* Nd2ZnPtO6 [P21/c]: r²SCAN (remark: 4f moments left out) net magnetic moment μ 0.0 Bohr magnetons per atom
* ThMn2Co3 [P6/mmm], (11-21) surface: r²SCAN surface energy 1.8 J/m^2
* Ag2InAlTe4 [No. 82], point defect V_Te⁰: r²SCAN+rVV10 vacancy-induced change in total magnetic moment 0.00 μ_B
* Ca2MoN3 [No. 15]: r²SCAN formation energy from the elements -1.1 eV/atom
* Mg3ZnS4 [P-43m]: DD-RSH-CAM with spin-orbit coupling computed E_gap 5.1 eV
* Cs2HfF6 [P-3m1], (02-21) surface: r²SCAN+rVV10 surface energy 0.3 J/m^2
* orthorhombic perovskite scandium orthoaluminate: r²SCAN crystal density 4.29 g/cm^3, energy relative to competing phases 15 meV atom⁻¹, energy of cohesion 6.80 eV/atom [experiment: density 4.28 g/cm³ (perovskite)]
* Ni4Si [No. 87], (121) surface plane: RPBE DFT-RPBE CO adsorption energy -1.70 eV
* La3PdCu5 [No. 189]: r²SCAN formation energy from the elements -0.2 eV/atom
* ThMg16Al12 [No. 217], (110) surface plane: r²SCAN surface energy 0.7 J/m^2
* Rb4AuI3 [No. 65]: HSE computed Eg (direct) 3.86 eV, computed Eg (with SOC) 3.80 eV
* W2AlB2 [No. 65]: r²SCAN crystal density 12.48 g/cm^3, energy relative to competing phases 50 meV atom⁻¹, energy of cohesion 6.68 eV/atom, DOS at the Fermi level 0.31 per eV per atom
* spinel Ni2CoO4 [Fd-3m]: r²SCAN volume 10 Å3/atom
* CuCd2GaTe4 [No. 82]: the study of doping limits (r²SCAN+rVV10, against HSE06's band edges) p-type dopability limit above the valence band edge 0.08 eV, n-type doping limit below the conduction band minimum 0.50 eV, max(n-type doping limit below CBM, p-type doping limit above VBM) 0.50 eV
* LiScSb [No. 129]: r²SCAN+rVV10 formation energy from the elements -0.9 eV/atom
* NaLaPdO3 [No. 12]: TASK computed min. direct gap minus Eg (TASK mGGA) 0.48 eV
* SrLaFeSnO6 [No. 7]: HSE formation energy from the elements -2.5 eV/atom
* Hf5TaN3 [No. 12], point defect V_N⁰, at the N-rich extreme: r²SCAN defect formation energy 3.5 eV
* Gd2Si4CN6 [P21/c]: r²SCAN shear elastic modulus 106 GPa, Young's modulus E 265 GPa
* AuIn [Pnma]: r²SCAN volume 21 Å3/atom
* Ba2CdTe3 [No. 62]: r²SCAN formation energy from the elements -1.6 eV/atom
* 4H-barium manganese trioxide [No. 194]: a search for hops corrected in HSE06 (with a learned potential, which alone relaxed some or all structures) HSE06 migration barrier of interstitial Cu along the lowest-energy path 2.70 eV
* Sc5SeS4 [No. 166], (10-17) surface plane: r²SCAN+rVV10 E_vac − EF 3.1 eV
* ZrNi2Rh [P4/mmm]: r²SCAN shear elastic modulus 96 GPa, Young's modulus E 247 GPa